Simulation summary

- oxygen vacancy near the HfO₂/GaN(0001) interface, 1.5 Å from the N-face GaN (0001̄) interface (interface 2) into the amorphous HfO₂, bonded to 3 Hf: TASK (remark: one site in one model; the defect moves or rebonds away from this site; the same calculation in HSE06 missed its lab check) transition level above valence band of GaN (+1/0) 1.94 eV